| formula | symmetry | system | theory | remark | summed spin population Σρ(Ga) [electrons] | summed spin population Σρ(N) [electrons] | summed spin population Σρ(Ru) [electrons] |
|---|---|---|---|---|---|---|---|
| wurtzite GaN | P63mc | Ru on Ga's site, charge -1, spin 2, about Cs symmetry | DD-PBE0 on HSE06 geometries | the ground state is unsure | 0.20 | 0.80 | 3.00 |